crystal	symmetry	case	functional	mean atomic volume [A^3/atom]
PdTiZr₂Si₄	No. 6	ε_biax = -1.2% in the (010) plane	PET-OMAD-S (machine-learned potential)	15.8